DFT results

At the HSE06 level, orthorhombic K2Pd3Se4 in Fmmm, orthorhombic shows a computed smallest direct gap of 1.717 eV and a hole mass (harmonic mean over directions) of 1.043 m_e.
According to r2SCAN, Hf substituting for Ti in Ti2Rh4Ni2B in I4/mmm (1 in 8) has a substitution energy of -0.63 eV.